Computed values

A Cl-for-Te substitution (site 4 of 4) in HfSnS₂Te₂ (P3m1, no. 156) (1 in 12) was studied in rVV10, where its substitutional energy equals -1.45 eV.